Simulation summary

BiIn2SbTe6, sheet, +2% uniaxial strain along a shortest lattice vector, other dimensions held by GGA-PBE (remark: doubtful) → electron affinity 5.1 eV
TaNbCN (No. 160), (10-10) biaxial strain, ε = +1% by PET-OMat-S (machine-learned potential) → volume 11 Å³ per atom
MgZnTe2 (No. 156), (0001) biaxial strain, ε = -1% by PET-OMat-S (machine-learned potential) → volume 32 Å³ per atom
ZrTa3Si8 (No. 38) by GGA-PBEsol → volume 15 Å³ per atom
Pt (platinum) (No. 225) by LDA → bulk modulus 303 GPa [observed: bulk modulus 276 GPa (fcc)]
hexagonal potassium antimonide by LDA → shear modulus (Hill average) 7.64 GPa, Young's modulus (Hill average) 19.43 GPa, elastic constant C11 27.93 GPa, elastic constant C12 12.25 GPa, elastic constant C13 4.07 GPa
Sb4Ga2Se6Te3, two-dimensional structure by PBE+D3 (remark: doubtful) → electron affinity 4.3 eV
GdPrIr2Al4 (No. 71) by PBE+U → lattice constant a 4.207 Å, lattice constant b 9.357 Å, lattice constant c 16.77 Å
Bi3ZnN (No. 221) by GGA-PBE → energy of formation 0.6 eV per atom
SrCaSn2O6 (Fm-3m) by GGA-PBEsol → mean electron mass 0.20 electron masses
Pt2CuAl (No. 123), +3% [110] uniaxial strain, lateral dimensions fixed by WC → density of states within about 0.2 eV of the Fermi level 0.183 states/eV per atom, mean Fermi velocity 6.103 10⁵ m/s
TiNiSi2 (No. 123), +3% (001) biaxial strain, out-of-plane dimension fixed by GGA-PBEsol → density of states within about 0.2 eV of the Fermi level 0.491 states/eV per atom, energy relative to the unstrained cell 23.01 meV/atom, mean in-plane stress, positive in tension 9.996 GPa